First-principles data

LaLiOSe (P4/nmm); DFT-LDA; computed band gap E_g: 2.69 eV